Computed values

Within r2SCAN+rVV10, the reaction O-H* + Hf(NMe2)4 → O-Hf(NMe2)3* + HNMe2 (Hf(NMe2)4 = tetrakis(dimethylamido)hafnium) at a full inhibitor layer of trichloro(propyl)silane (bound by Si(nPr)Cl3 + H* → SiC3H7Cl2* + HCl; 2.5 per nm²) on amorphous HfO2 with 6.7×10¹⁴ OH/cm² (1.19 nm² cell) (remark: a surface atom is drawn up, over an unknown barrier; an unconfirmed saddle; one patch of a glass that a learned potential made) is found to have a transition-state Bader charge of the reacting O atom of -1.33 e, a transition-state Bader charge of the reacting H atom of 0.62 e, a transition-state Bader charge of the reacting Hf atom of 2.49 e and a transition-state Bader charge of the reacting N atom of -1.25 e.
the aqueous reaction of H3PO4 with Zr(OH)3-NH2 (a model cluster for the oxidised surface of zirconium nitride) that breaks the Zr–N bond (3 further explicit waters, etchant at 1 mol/L, a path on which the metal first binds the new group) was studied in PBE0-D3(BJ)/SMD//B3LYP-D4 (remark: this method missed its lab check; the metal has fewer neighbors than in many solids, so may react far more easily than its film; the metal may hold too few waters; ωB97M-V's barriers on metals are below measured ones), where its maximum Gibbs energy rise from the reactants or any minimum to a later transition state at 25 °C equals 44.1 kJ/mol and its log10 of the per-bond transition state theory rate in s⁻¹ at 25 °C in 1 M etchant equals 5.1.
Within ωB97M-V/C-PCM//B3LYP-D4, the aqueous cleavage of the Si-O bond of Si(OH)3-OGe(OH)3 (a cluster model of SiGe's oxide) by water (helped by H3PO4) (3 further explicit waters, etchant at 1 mol/L, associative path) (remark: this method missed its lab check) is found to have a G_rel of the 4th TS (Si–O bond-breaking step, 25 °C, separated reactants as reference) of 85.0 kJ/mol and a free energy of the product complex with respect to the isolated reactants at 25 °C of 27.2 kJ/mol.
Within r²SCAN, an In atom (bonded to 6 O; 3.57 Å from the defect) at interstitial H (charge -1; as a hydroxyl; nearest metals In at 2.6 Å, Ga at 2.6 Å, In at 2.8 Å, In at 2.8 Å and In at 3.1 Å) in amorphous In-Ga oxide (In:Ga = 3:1) (remark: not checked against measurements; a learned potential made the glass; it may ionize in a larger cell; metals trap two of the electrons, and in HSE06 such forms are almost never as stable as charge +1; includes a lasting rearrangement of the glass; without the cell's charged background, about 0.2 eV higher per unit of positive charge; with the core hole its sign may differ) is found to have an initial-state contribution to the In 1s binding energy shift from the average over In atoms in the defect-free film of -0.47 eV and an initial-state In 1s core-level binding energy shift relative to the same atom in the defect-free structure of 0.07 eV.
Within PBE0-D3(BJ)//ωB97X-D3(BJ), H atom loss from gaseous C2H to form C2 (parent molecule: ethynyl radical) (remark: not checked against measurements) is found to have a bond dissociation energy D_0 of 4.95 eV.
Within PBE0-D3(BJ), the gas-phase reaction GeMe3(NHiPr) → GeHMe3 + HN=CMe2 (remark: not checked against measurements) is found to have an enthalpy change of the reaction at 298 K of 92.2 kJ/mol and a molar reaction entropy Δ_rS_m at 298 K and 1 bar of 166 J/(mol K).
La/Nb co-substituted Pca2₁ HfO2 (La on 6.25% of cation sites, Nb on 6.25% of cation sites) (stress-free, one quasi-random Hf28La2Nb2O64 cell, uniform polarization reversal with oxygen crossing the cation planes, through Pbcm) was studied in r2SCAN+rVV10 (remark: not checked against measurements), where its switching barrier Eb equals 146.6 meV per formula unit, its energy of the switched state relative to the initial state, with the dopant sites unchanged equals 2.3 meV per formula unit and its spontaneous polarisation along c, taken as half the switched charge equals 68.0 μC/cm².
Within HSE06 ΔSCF on r2SCAN geometries, an O atom (neighbours Ga at 1.87 Å (which has 4 O), In at 2.15 Å (5 O), In at 2.26 Å (5 O), In at 2.27 Å (5 O); 2.49 Å from the defect) at interstitial H (charge -1; as H on metal; nearest metals In at 1.9 Å, In at 2.1 Å, In at 2.8 Å, In at 2.8 Å and Zn at 2.9 Å) in amorphous InGaZnO4 of low density (4.75 g/cm³) (remark: not checked against measurements; a learned potential made the glass; the structure isn't a minimum in HSE06; usually not the lowest form at this charge; without the cell's charged background, about 0.2 eV higher per unit of positive charge) is found to have an O 1s core-level binding energy shift relative to the O average in the defect-free film of 0.03 eV.